First-principles data

We ran HISS on S(Sb) in BaZn₂Sb₂ [I4/mmm, no. 139] (1 in 10) and found that its density of states within about 0.4 eV of the Fermi level is 0.141 states/eV per atom.
We ran OFR2 on Ru₃Rh [P6₃/mmc, no. 194] and found that its density of states within about 0.4 eV of the Fermi level is 0.924 states/eV per atom.